DFT results

MgLaGa [P31m] by vdW-DF2 -> density of states within about 0.4 eV of the Fermi level 0.532 states/eV per atom